Compound  Space group  Case  Functional  Remark  Ionization potential (IP) [eV]
ZrSnS4  Pmn21  sheet, 1 layer  rev-vdW-DF2  -  6.71
(010) LaAcS4 surface  Cm  7.7-Å-thick slab  SCAN  -  4.53
(110) HgTl2Br4 surface  C2/m  8.4-Å-thick slab  SCAN  -  6.62
CdGaSbTe  R3m  (11-20) surface, 6.6 Å film  r2SCAN+D3(BJ)  -  5.16
(001) CdRb2F4 surface  I4/mmm  20.7-Å-thick slab  LDA+SOC  -  5.94
ordered GaSe0.5S0.5  R3m  two-dimensional crystal, 2L  vdW-DF-C09  doubtful  5.53
NpSeO5  P2_1/m  two-dimensional crystal, 1-layer  rVV10  -  6.03
TlTaF6  R-3m  (11-20) surface, 11.6 Å film  DFT-PBEsol  -  8.86
BaSrAgBi  F-43m  (110) surface, 11.5 Å film  DFT (LDA)  -  3.21
BiLaO4  -  (001)-oriented slab, ≈10-Å-thick layer with the outermost O substituted by Se, indices in the ordered crystal's lattice basis  DFT-PBEsol  -  5.67
(010) Ga4InAsSb4 surface  Cm  4.3-Å-thick slab  DFT-r2SCAN  -  5.09
ScSbSe2Te  Cm  two-dimensional crystal, 2L  r2SCAN+D3(BJ)  doubtful  4.04